First-principles data

PBEsol run on YInN2 [C2/m], +1% uniaxial strain along [100] finished: calculated band gap E_g = 0.52 eV
MS2 run on MgAgB2 [P-6m2, hexagonal], pressure: 6 GPa finished: calculated band gap E_g = 0.00 eV